Computed values

r2SCAN+rVV10 run on GaN (0001) surface, 2×2, Ga adatoms, otherwise adsorbate-free, reaction GaCl3(g) → GaCl2* + Cl* (dissociative adsorption; GaCl2 goes to the Ga adatom and Cl to the Ga rest atom) at an adatom and the nearest rest atom (bare Ga and bare Ga), cell cross-section 1.05 nm² parallel to the surface (remark: the saddle may be that of another motion) finished: TS distance between the two Ga atoms that become bonded = 2.83 Å, transition-state interatomic distance of the Cl–Ga bond made in the reaction = 2.21 Å, R(Ga-Cl) in the transition-state geometry, bond broken = 3.48 Å, lower bound on the size of the imaginary frequency along the reaction coordinate at the TS = 31 1/cm